r2SCAN meta-GGA predicts that PdGa2 (space group Fm-3m) has a volume per atom of 17.3 A^3/atom.

DFT (PBEsol) predicts that NaInS2 (space group C2) has an electron band mass of 0.20 m_0.

HISS predicts that CaInAlCl6 (space group P312) has a GH of 6.66 GPa, a Young's modulus (Voigt–Reuss–Hill average) of 17.81 GPa, a C11 of 37.54 GPa, a C12 of 22.10 GPa, a C13 of 11.75 GPa and a C33 of 17.55 GPa.

DFT-LDA gives GaB2Sb3 (space group Imm2) (remark: doubtful: the gap is so narrow that the bands may be crossed or inverted) a calculated lowest direct band-gap energy E_dir of 0.508 eV.

r2SCAN+SOC gives LiVF6 (space group Fm-3m) a formation enthalpy of -3.04 eV per atom.

r2SCAN meta-GGA gives RbKSe6 (space group C2/m) a crystal density of 3.860 g/cc, a mean nearest-neighbor separation of 2.524 angstrom, an a of 9.466 angstrom, a lattice parameter b of 6.345 angstrom, a lattice parameter c of 8.627 angstrom and an angle β between the conventional lattice vectors a and c of 96.45 degrees.

HSE06 hybrid DFT predicts that Cs2LuAgBr6 (space group Fm-3m) has a volume per atom of 35.8 A^3/atom.

DFT (PBEsol) gives Cd3Hg3S2Se4 (space group P-3m1) (on the lattice of Cd3Sn3S2Se4) (remark: without LO-TO splitting) a highest Γ-point phonon frequency of 215 cm^-1.

r2SCAN meta-GGA gives calcium ferrite-type strontium indate (-3% biaxial strain in the (010) plane) a calculated lowest direct band-gap energy E_dir of 2.737 eV. In the lab, unstrained SrIn2O4 (tunnel structure, Pnma) shows a band gap of 3.6 eV.

r2SCAN meta-GGA predicts that Ca4SeTe3 (space group Cmmm) (+1.5% uniaxial strain along [010]) has a strain energy of 1.838 meV atom⁻¹ and a uniaxial stress σ (positive in tension) of 1.237 GPa.

r2SCAN+SOC predicts that Sc4Ga3N7 (space group R3m) (on the lattice of Sc4In3N7) has a calculated lowest direct band-gap energy E_dir of 1.641 eV.

HSE06 hybrid DFT predicts that NbPd2 (space group Immm) (at 4 GPa) has a calculated electronic band gap of 0.00 eV.

HSE06+D3 predicts that CdI2-type VI2 (space group P-3m1) (+1.5% uniaxial strain along [1-100]) has a frequency of the lowest Γ-point optical mode (negative values denote imaginary frequencies) of 86.93 cm^-1.

MGGAC gives Al4P2AsSb (space group P-4m2) a direction-averaged hole mass mh (harmonic mean) of 0.421 m_0.

HSE06 hybrid DFT gives Pd2InF8 (space group C2/m) (remark: doubtful: it includes the strain energy of another functional's geometry) a formation enthalpy of -1.73 eV per atom.

GFN1-xTB (tight binding) gives InGa2N3 (space group P3m1) a volume per atom of 14.2 A^3/atom.